Within PBEsol, intermetallic CuCoAl (space group Pmmm, no. 47) is found to have a frequency of the lowest Γ-point optical mode (negative values denote imaginary frequencies) of 117.5 cm-1.